{"compound": "Ca2ZnSi", "space_group": "Amm2", "method": "r2SCAN-L", "volume [Å³ per atom]": 24.9}
{"compound": "Ni2Cu2Ge (nickel copper germanide)", "space_group": "P-3m1", "method": "DFT-r2SCAN", "density of states within about 0.2 eV of the Fermi level [states/eV per atom]": 0.536, "Drude plasma energy (mean over directions) [eV]": 6.166, "Drude plasma energy (in the basal plane) [eV]": 6.366, "Drude plasma energy (along c) [eV]": 5.746, "resistivity times mean free path, ρλ (mean over directions) [10⁻¹⁶ Ω m²]": 7.905, "resistivity times mean free path, ρλ (in the basal plane) [10⁻¹⁶ Ω m²]": 7.538}
{"compound": "Ba-Ag-Zn-Ga compound BaAgZn2Ga", "space_group": "Imm2", "method": "MACE-MPA-0 (machine-learned potential)", "shear modulus (Hill average) [GPa]": 14.10, "Young's modulus (Hill average) [GPa]": 37.56, "Poisson's ratio (Hill average)": 0.332, "longitudinal speed of sound in a polycrystal [km/s]": 2.978, "transverse speed of sound in a polycrystal [km/s]": 1.494, "elastic Debye temperature [K]": 174.3}
{"compound": "Cs2AgAuTe2 (cesium silver gold telluride)", "space_group": "P-6m2", "method": "DFT-PBEsol", "bulk modulus [GPa]": 29}
{"compound": "Hf2Ta3WC6 (hafnium tantalum tungsten carbide)", "space_group": "P-3m1", "method": "DFT-PBEsol", "formation energy [eV per atom]": -0.67}
{"compound": "Al2WO6 (aluminum tungsten oxide)", "space_group": "P-31m", "system": "(0001) biaxial strain, ε = -2.4%", "method": "r2SCAN+D3(BJ)-ATM", "volume [Å³ per atom]": 9.0}
{"compound": "cubic BaFeO3", "space_group": "Pm-3m", "system": "at 3 GPa", "method": "DFT-r2SCAN", "remark": "without LO-TO splitting", "highest zone-center phonon frequency [cm⁻¹]": 461}
{"compound": "Zn3S2Te", "space_group": "P3m1", "method": "DFT-r2SCAN", "density [g/cm³]": 4.787, "mean distance to the nearest neighbour [Å]": 2.378, "lattice constant a [Å]": 3.987, "lattice constant c [Å]": 9.773, "mean distance from the Zn site to its 4 nearest neighbours [Å]": 2.447}